Simulation summary

LAK on r²SCAN geometries run on amorphous form of In₂O₃, In atom (bonded to 6 O; 3.30 Å from the defect) at an O vacancy (charge +2; the missing O was bonded to 4 In; nearest metals In at 2.5 Å, In at 2.6 Å, In at 2.6 Å, In at 2.8 Å and In at 3.3 Å) (remark: such values missed their lab check, which had only other elements; a learned potential made the glass; the sign means little, as η is near 1) finished: indium-115 quadrupolar coupling C_Q = -154 MHz
r²SCAN+rVV10 run on H–Si(111) (one Si–H bond per surface Si), band of the symmetric C-H stretch of CH3 bonded to Si (3 modes per cell) at the reacting site after the step Si-H* + SiMe3(NMe2) → Si-SiMe3* + HNMe2, cell covering 1.2 square nanometres (remark: the product may have lower forms) finished: ω_harm (intensity-weighted mean) = 3010 cm⁻¹, Morse-corrected vibrational frequency = 2882 cm⁻¹, harmonic vibrational frequency upon H-to-D isotopic substitution = 2163 cm⁻¹
rev-vdW-DF2 run on the reaction CH3NC(CH)O* + O* → CH3NC(C)O* + OH* on Ru(10-11) (remark: not checked against measurements) finished: reaction energy with each species adsorbed separately = 0.18 eV
dielectric-dependent range-separated hybrid r²SCAN run on Mo-substitutional Co in freestanding ML 2H-MoTe₂ (remark: such values missed their lab check) finished: (2+/+) level relative to the valence band maximum = -0.19 eV, (2+/+) level's depth below the conduction band minimum = 2.09 eV, absolute (+2/+1) transition level (vacuum level = 0) = -5.59 eV, (+/0) level relative to the valence band maximum = 0.51 eV, (+/0) level's depth below the conduction band minimum = 1.39 eV, absolute (+1/0) transition level (vacuum level = 0) = -4.89 eV